| Crystal | Symmetry | Case | Method | Remark | Result |
|---|---|---|---|---|---|
| CsCl-type potassium bromide | - | substitutional Se impurity at the Br site, 1 in 16 | r²SCAN | - | cell spin magnetic moment 1 μB; maximum site-projected spin moment 0.458 μB |
| NiSnSb2 | R3m | In substituting for Ni, 1 in 7 | LDA | - | substitution energy -1.13 eV |
| As2 Li2 Mg3 S1 | P4/mmm | substitutional Ge impurity at the As site, 1 in 8 | AM05 | - | electronic DOS in a window of about ±0.4 eV centered on the Fermi energy 0.217 states/eV per atom |
| ScAlIn2O6 | R3 | - | PBEsol | - | mean atomic volume 11.3 Å³/atom |
| MoSiC2 | P3m1 | - | PBEsol | - | a 3.091 angstrom; c-axis length 16.68 angstrom |
| D022 TaPd3 (100) surface | I4/mmm | 5.9 Å film | LDA | - | electronic DOS in a window of about ±0.2 eV centered on the Fermi energy 0.798 states/eV per atom |
| Ba1 I1 O2 Sc1 | C2/c | substitutional S impurity at the I site, 1 in 6 | PBEsol | doubtful | maximum site-projected spin moment 0.711 μB |
| Ga1 In1 Se2 | - | neutral In antisite on the Ga site in a sheet, 32-atom cell | PBE | - | calculated width of the largest electronic gap close to EF 1.590 eV; calculated occupied-unoccupied gap 1.590 eV |